Task: estimate the DFT-PBE result for InB₅P₆ (Cm, No. 8).
Answer: ΔEf -0.1 eV per atom

Task: estimate the PET-OMAD-S (machine-learned potential) result for InGaS2 (Pmn21).
Answer: ΔEf -0.6 eV per atom

Q: What does DFT-PBE give for barium palladium mercury oxide (Ba₂PdHgO₄) (P4/mmm, No. 123) (remark: doubtful: it includes the strain energy of another functional's geometry)?
A: The ΔEf is -1.5 eV per atom.

Q: What does LAK give for Si₃GeSn₂ (Cm, No. 8)?
A: The ΔEf is 0.2 eV per atom.

Task: estimate the PBE+U result for rubidium silver vanadium fluoride (RbAgVF₆) (Imma, No. 74).
Answer: ΔEf -2.7 eV per atom

Task: estimate the PET-OMAD-S (machine-learned potential) result for NbMo4 (R-3m).
Answer: ΔEf 0.3 eV per atom

Task: estimate the PET-MAD-S 1.6 (machine-learned potential) result for Hf₂Si₄C₅ (R3̄m, No. 166) (remark: doubtful: it includes the strain energy of another functional's geometry).
Answer: ΔEf -0.3 eV per atom

Q: What does PW91 give for barium lead titanium oxide (BaPbTi₂O₆) (P4mm, No. 99) (remark: doubtful: it relaxed to a cell whose proportions differ from the given one's by over 8%)?
A: The ΔEf is -2.9 eV per atom.

Q: What does DFT-PBE give for strontium zirconium niobium oxide (Sr₂ZrNbO₆) (P4/mmm, No. 123) (started as P4mm) (remark: doubtful: it includes the strain energy of another functional's geometry)?
A: The ΔEf is -3.0 eV per atom.

Task: estimate the r2SCAN+rVV10 result for V2WMoTe8 (P-6m2) (remark: doubtful: it includes the strain energy of another functional's geometry).
Answer: ΔEf -0.3 eV per atom

Q: What does DFT-PBE give for Pb₆S₅Se (P3̄m1, No. 164) (remark: doubtful: it includes the strain energy of another functional's geometry)?
A: The ΔEf is -0.6 eV per atom.

Task: estimate the DFT-PBE result for fluorite-type AuIn₂.
Answer: ΔEf -0.2 eV per atom
Measurements on it find a formation enthalpy of -18 kcal/mol (298.15 K).

Task: estimate the SCAN result for intermetallic TiAgCu₂ (Fm3̄m, No. 225) (remark: doubtful: it includes the strain energy of another functional's geometry).
Answer: ΔEf 0.0 eV per atom

Q: What does DFT-PBEsol give for lithium iron selenide (Li₂FeSe₃) (Cm, No. 8)?
A: The ΔEf is -0.6 eV per atom.

Q: What does DFT-PBE give for ordered Cs₃SI₀.₅Cl₀.₅ (P6̄m2, No. 187)?
A: The ΔEf is -1.2 eV per atom.

Q: What does MS2 give for MoSi2-type Au₂Al (I4/mmm, No. 139)?
A: The ΔEf is -0.4 eV per atom.
Experimentally, Au2Al (γ) has a formation enthalpy of -104.7 kJ/mol.

Q: What does DFT-PBEsol give for VMoSi4 (F222)?
A: The ΔEf is -0.5 eV per atom.

Q: What does DFT-PBE give for thallium lithium tin sulfide (Tl₂Li₂SnS₄) (Ibam, No. 72)?
A: The ΔEf is -0.7 eV per atom.

Q: What does DFT (LDA) give for vanadium molybdenum oxide (VMoO₅) (I4mm, No. 107) (remark: doubtful: it includes the strain energy of another functional's geometry)?
A: The ΔEf is -2.3 eV per atom.

Task: estimate the rev-vdW-DF2 result for lutetium zinc thallium carbide (LuZnTlC₂) (P4̄m2, No. 115).
Answer: ΔEf 0.8 eV per atom

Task: estimate the DFT-PBEsol result for TaZr2GeO8 (P-4m2).
Answer: ΔEf -2.8 eV per atom

Q: What does DFT-r2SCAN give for AlB2-type TiB₂ (P6/mmm, No. 191)?
A: The ΔEf is -1.1 eV per atom.
When it is measured, the formation enthalpy is -323.8 kJ/mol (298 K).

Q: What does PET-OMat-S (machine-learned potential) give for ytterbium magnesium antimonide (YbMg₂Sb₂) (P3̄m1, No. 164) (remark: doubtful: it relaxed to a cell whose proportions differ from the given one's by over 8%)?
A: The ΔEf is -0.5 eV per atom.

Task: estimate the DFT (LDA) result for ordered Mg₀.₅Cd₀.₅GeO₂ (Pm, No. 6) (remark: doubtful: it includes the strain energy of another functional's geometry).
Answer: ΔEf -1.6 eV per atom

Task: estimate the DFT-PBE result for a freestanding sheet of LaYGeI₂.
Answer: ΔEf -1.4 eV per atom

Q: What does DFT-PBEsol give for NbSiC2 (P3m1)?
A: The ΔEf is 0.1 eV per atom.

Q: What does DFT-PBEsol give for intermetallic TiAl (Pnma, No. 62)?
A: The ΔEf is -0.4 eV per atom.
Measurements on TiAl (L10 (γ), P4/mmm) find a formation enthalpy of -75.3 kJ/mol (298 K).

Task: estimate the PW91 result for Hg4SiS6 (Cc) (remark: doubtful: it includes the strain energy of another functional's geometry).
Answer: ΔEf -0.3 eV per atom

Q: What does DFT-PBE give for Co₈CN (Fm3̄m, No. 225)?
A: The ΔEf is 0.1 eV per atom.

Task: estimate the DFT-PBEsol result for ordered AgTa₀.₅Nb₀.₅O₃ (R3, No. 146).
Answer: ΔEf -2.0 eV per atom

Q: What does DFT (LDA) give for tantalum molybdenum selenide (TaMoSe₄) (P3̄m1, No. 164) (remark: doubtful: it includes the strain energy of another functional's geometry)?
A: The ΔEf is -0.8 eV per atom.

Q: What does PET-OMAD-S (machine-learned potential) give for Sc4AlN5 (C2/m)?
A: The ΔEf is -1.9 eV per atom.